Compound; Space group; System; Method; Remark; Result
Zr3Hf2BN4; C2/m, No. 12; -; GGA-PBEsol; -; E_f -1.73 eV/atom
ordered Sc0.5Ga0.5N; R-3m, No. 166; neutral Ga_Sc center, 28 atoms per supercell; DD-PBE0; -; "calculated widest gap in the density of states around EF 2.555 eV; calculated occupied-unoccupied gap 2.555 eV"
AlInPd4La2; P-3m1, No. 164; Sn_In center, 1-in-4 replacement; GGA-PBEsol; -; DOS within ~0.4 eV of EF 0.554 states/eV per atom
Zr2NbTe6; C2/m; -; LDA; doubtful: it includes the strain energy of another functional's geometry; E_f -0.68 eV/atom
PtSnGe (110) surface; F-43m, No. 216; film thickness 6.6 Å; HSE; -; calculated energy band gap 0.00 eV
Sc4AgAl3; Pmmm; neutral Al-on-Sc antisite (next to 8 Al), 32-atom cell; HSEsol; -; DOS within ~0.4 eV of EF 0.476 states/eV per atom
Pt2W; Immm, No. 71; Y_Pt center, 1-in-18 replacement; MACE-MPA-0 (machine-learned potential); -; substitutional energy 1.15 eV
Nb2Ta6CN3; P2/m, No. 10; neutral Ta_Nb center, 24-atom supercell, elemental reference states; r2SCAN+D3(BJ)-ATM; doubtful: it includes the strain energy of another functional's geometry; defect formation energy -0.04 eV
AgCdAu6Mn; Cm, No. 8; -; r²SCAN; -; "DOS within ~0.4 eV of EF 0.269 states/eV per atom; DOS spin polarization near EF -8.33 %; max. atomic spin moment ms 4.220 Bohr magnetons"
Sc2ZrNiCu2Ga3; Amm2; -; PET-OMat-S (machine-learned potential); doubtful: it relaxed to a cell whose proportions differ from the given one's by over 8%; E_f -0.53 eV/atom
Ca3Mg2AgTl6Al3; F222; -; SevenNet-l3i5 (machine-learned potential); doubtful: it relaxed to a cell whose proportions differ from the given one's by over 8%; E_f -0.11 eV/atom
TaYN2 (10-10) surface; R-3m, No. 166; film thickness 4.6 Å; N12; -; WF 3.28 eV
Ta2MgN4; Cmcm, No. 63; neutral V_Ta center, 42 atoms per supercell; PBEsol0; -; max. atomic spin moment ms 0.449 Bohr magnetons
La6Ir2PtNi; R3; neutral H interstitial, 30-atom cell; optB88-vdW; -; DOS within ~0.4 eV of EF 0.776 states/eV per atom
NiMnCaP2; I-4m2, No. 119; -; MACE-MPA-0 (machine-learned potential); -; E_f -0.83 eV/atom
CuAgYLa; -; (110)-oriented film, around 8 Å in thickness; MS1; -; DOS within ~0.2 eV of EF 0.823 states/eV per atom
Ga3B2NP4; R3m, No. 160; -; HSE; -; electron effective mass 0.23 m₀
CeY3S6; P21/m; (010) surface, 3.9 Å film; HSE; -; max. atomic spin moment ms 0.987 Bohr magnetons
In2Te3 (10-11) surface; R-3c, No. 167; film thickness 9.2 Å; HSE; doubtful: it includes the strain energy of another functional's geometry; surface energy γ -0.02 J/m^2
InPd6La; P4/mmm, No. 123; neutral V_La center, 32-atom supercell, elemental reference states; r2SCAN+SOC; -; defect formation energy 5.30 eV
Mn3V2Ta; P4/mmm, No. 123; neutral vanadium-on-Mn antisite defect (next to 6 Mn and 8 V), 24 atoms per supercell; GGA-PBEsol; -; DOS within ~0.4 eV of EF 0.572 states/eV per atom
Ta2Hf2C3; R3m, No. 160; neutral Hf_i center, 28 atoms per supercell; MVS; doubtful: the average over energy may be far from the value at the Fermi level itself, and can even change the other way; DOS within ~0.4 eV of EF 0.370 states/eV per atom
InAlPt5Pd; Immm, No. 71; -; SCAN+rVV10; -; E_f -0.62 eV/atom
Ga2PtLa; Cmcm, No. 63; -; r²SCAN; -; "lattice parameter a 4.408 Å; cell length b 17.95 Å; c-axis lattice parameter 4.305 Å; ρ 9.229 g/cc; average nearest-neighbour interatomic distance 2.710 Å; shortest interatomic contact 2.494 Å"
CoLaC (001) surface; P2_1/c, No. 14; film thickness 11.1 Å; HSE12s+SOC; doubtful: it includes the strain energy of another functional's geometry; surface energy γ 1.24 J/m^2
Cr2CoGaO6; R3; Cd substituting for Co, 1 in 4; r²SCAN; doubtful: the cells may be in different spin or electronic states, so their differences needn't come from the stated change; "lattice parameter a 5.014 Å; c-axis lattice parameter 13.49 Å; volume change per atom 0.679 %"
Sn3Rh2; P6_3/mmc, No. 194; -; r²SCAN; -; V/N 20.4 Å³/atom
V2O3F3; P1, No. 1; Mo_V center (site 1 of 4), 1-in-12 replacement; r²SCAN; doubtful: the result may have an error that comes from the set-up or the analysis; ⟨d⟩ from the doped site to its 5 NNs 1.861 Å
In2CdCu2Se5; Cm, No. 8; -; HSE; -; "calculated Eg (direct) 0.585 eV; reciprocal of the direction-averaged inverse hole effective mass 0.257 m₀"
RuMn4Nb5 (110) surface; P4/mmm, No. 123; film thickness 4.3 Å; r²SCAN; -; net spin moment 0.67 μB per atom
Co3Fe4; R-3m, No. 166; -; GGA-PBEsol; -; net spin moment 2.24 μB per atom
Hg2Cd3SeTe4; R3m, No. 160; neutral V_Cd center (next to 4 Te), 40-atom supercell, elemental reference states; rev-vdW-DF2; doubtful: it includes the strain energy of another functional's geometry; defect formation energy 1.93 eV